{"formula": "layer of surface-bound NO on (021)-oriented ZrSi2 with silicon termination (unit cell with c < a < b)", "case": "slab area 0.92 × 10⁻¹⁴ cm² per cell", "xc": "optB88-vdW//rev-vdW-DF2", "remark": "not checked against measurements; the surface itself rearranges; at best metastable in rev-vdW-DF2; lies above a mixture of thinner and denser layers in rev-vdW-DF2", "average chemisorption or physisorption energy per adsorbate at 4.4 per nm², negative if bound [eV]": -2.58, "average chemisorption or physisorption energy per adsorbate at 6.6 per nm², negative if bound [eV]": -2.48}
{"formula": "an adlayer of C6H6 on N/Ti-terminated TiN(100)", "case": "1.34 nm² cell", "xc": "r2SCAN+rVV10//rev-vdW-DF2", "remark": "not checked against measurements", "average chemisorption or physisorption energy per adsorbate at 0.7 per nm², negative if bound [eV]": -0.79, "average chemisorption or physisorption energy per adsorbate at 1.5 per nm², negative if bound [eV]": -0.80, "average chemisorption or physisorption energy per adsorbate at 2.2 per nm², negative if bound [eV]": -0.81, "average chemisorption or physisorption energy per adsorbate at 3.0 per nm², negative if bound [eV]": -0.74, "average chemisorption or physisorption energy per adsorbate at 4.5 per nm², negative if bound [eV]": -0.58}
{"formula": "cod adlayer on Ru(0001)", "case": "1.59 nm² cell, cod: 1,5-cyclooctadiene", "xc": "optB88-vdW//rev-vdW-DF2", "remark": "not checked against measurements; a forced packing, past saturation", "average chemisorption or physisorption energy per adsorbate at 3.8 per nm², negative if bound [eV]": -1.24, "average chemisorption or physisorption energy per adsorbate at 4.4 per nm², negative if bound [eV]": -0.36}
{"formula": "layer of adsorbed NO on silicon-terminated NiSi2 (111)", "case": "slab area 1.15 × 10⁻¹⁴ cm² per cell", "xc": "optB88-vdW//rev-vdW-DF2", "remark": "not checked against measurements; the surface itself rearranges", "average chemisorption or physisorption energy per adsorbate at 0.9 per nm², negative if bound [eV]": -1.77, "average chemisorption or physisorption energy per adsorbate at 10.4 per nm², negative if bound [eV]": -2.09, "average chemisorption or physisorption energy per adsorbate at 13.0 per nm², negative if bound [eV]": -1.72}
{"formula": "C6H6 on Si-terminated t-MoSi2(112)", "case": "slab area 1.65 × 10⁻¹⁴ cm² per cell", "xc": "r2SCAN+rVV10//rev-vdW-DF2", "remark": "not checked against measurements", "average chemisorption or physisorption energy per adsorbate at 0.6 per nm², negative if bound [eV]": -0.88, "average chemisorption or physisorption energy per adsorbate at 1.2 per nm², negative if bound [eV]": -0.81, "average chemisorption or physisorption energy per adsorbate at 1.8 per nm², negative if bound [eV]": -0.71}
{"formula": "layer of adsorbed CO on silicon-terminated Mo5Si3 (110)", "case": "slab area 1.01 × 10⁻¹⁴ cm² per cell", "xc": "optB88-vdW//rev-vdW-DF2", "remark": "not checked against measurements; a forced packing, past saturation", "average chemisorption or physisorption energy per adsorbate at 12.9 per nm², negative if bound [eV]": -0.73, "average chemisorption or physisorption energy per adsorbate at 14.9 per nm², negative if bound [eV]": -0.57}
{"formula": "adlayer of vtms on Cu(111)", "case": "1.41 nm² cell, vtms: vinyltrimethylsilane, SiC5H12", "xc": "RPBE//rev-vdW-DF2", "remark": "not checked against measurements; at best metastable in rev-vdW-DF2", "average chemisorption or physisorption energy per adsorbate at 2.8 per nm², negative if bound [eV]": 0.97}
{"formula": "adsorbed NH3 on the Al/Sc-terminated (111) surface of Al3Sc", "case": "slab area 1.16 × 10⁻¹⁴ cm² per cell", "xc": "optB88-vdW//rev-vdW-DF2", "remark": "not checked against measurements; at best metastable in rev-vdW-DF2; a forced packing, past saturation", "average chemisorption or physisorption energy per adsorbate at 6.0 per nm², negative if bound [eV]": -0.49}